Calculated properties

formula, space group, case, experimental value, theory, remark, result
In5Sb4Bi, #160, -, -, PET-OMAD-S+D3(BJ) (machine-learned potential), without LO-TO splitting, maximum zone-center phonon frequency (no LO-TO splitting) 183 cm⁻¹
NiCo4Si10, #12, -, -, PET-OMat-S (machine-learned potential), -, arithmetic mean of the Voigt and Reuss shear moduli 63.49 GPa; VRH Young's modulus 168.8 GPa; ν (Hill average) 0.329; isotropic aggregate VP 7.087 km/s; polycrystalline shear wave velocity 3.578 km/s; θD from elastic constants 510.0 K
GeBiInTe4, #119, -, -, PET-OMat-S (machine-learned potential), -, formation energy from the elements -0.07 eV atom⁻¹
GeSi3, #115, -, -, GGA-PBE, -, computed direct band gap 0.683 eV
Nb3TaSe8, #156, -, -, GGA-PBE, -, computed energy gap 0.00 eV
BaPtF6, R-3, -, -, SCAN, -, volume per atom 15.9 Å³ per atom
SnCo3Nb3GeSi2, #6, -1% [100] uniaxial strain, -, GGA-PBEsol, -, volume per atom 15.2 Å³ per atom
AlGaN2, P3m1, -, -, DFT-LDA, -, volume per atom 10.7 Å³ per atom
Ni2Ru2SiGe3, #6, -, -, PET-OMat-S (machine-learned potential), -, lowest Γ-point phonon frequency excluding acoustic modes (imaginary reported as negative) 103.8 cm⁻¹
VMnNP, #9, +1.6% biaxial strain parallel to (001), -, GGA-PBEsol, -, volume per atom 11.0 Å³ per atom
CdMgTe2, #115, -, -, optB88-vdW, -, volume per atom 34.9 Å³ per atom
barium antimonate, #162, -, -, GW (G0W0 from PBE), -, computed direct band gap 4.892 eV
open-framework silicon (Si24), -, -, -, GGA-PBE, -, maximum first-shell bond length around silicon 2.388 angstrom
HgLi3, #225, -, -, revPBE+D3(BJ), -, average DOS within approximately ±0.2 eV of the Fermi level 0.409 states/eV per atom; average Fermi velocity 8.016 10⁵ m/s
NbTa2N3, #189, -1% biaxial strain parallel to (0001), -, AM05, -, average DOS within approximately ±0.4 eV of the Fermi level 0.075 states/eV per atom
Sn3ZnO4, #99, -, -, SevenNet-l3i5 (machine-learned potential), doubtful: it includes the strain energy of another functional's geometry, formation energy from the elements -1.21 eV atom⁻¹
SnGe3Si2N8, #6, -, -, SevenNet-l3i5 (machine-learned potential), -, θD from elastic constants 542.7 K
zinc germanium nitride, #160, in the unit cell of ZnSiN2, "unstrained ZnGeN2 (orthorhombic, Pna21): band gap = 3.3 eV", PBE+D3, -, computed energy gap 0.00 eV
Na3SbTe4, #221, in the unit cell of Ag3SbTe4, -, revPBE, -, computed energy gap 0.00 eV
antiperovskite PdFe3N, -, +2.4% biaxial strain parallel to (001), -, MACE-MPA-0 (machine-learned potential), -, volume per atom 11.6 Å³ per atom
Pd3Sc, #221, in the unit cell of LaPd3, -, GGA-PBE, -, average Fermi velocity 3.756 10⁵ m/s; polarization-averaged intraband plasma energy 4.241 eV; ρ × λ (directional average) 14.43 10⁻¹⁶ Ω m²
CuPt-ordered Ga2SbAs, -, -, -, PET-MAD-S 1.6 (machine-learned potential), -, volume per atom 26.1 Å³ per atom
Cs3Cl2Br, #71, -2.4% [100] uniaxial strain, -, GGA-PBE, -, volume per atom 45.8 Å³ per atom
Cd2SeS, Pmn21, +1% biaxial strain in the (001) plane, -, MACE-MPA-0 (machine-learned potential), -, E_strain 0.586 meV atom⁻¹; mean biaxial stress (tension positive) 0.330 GPa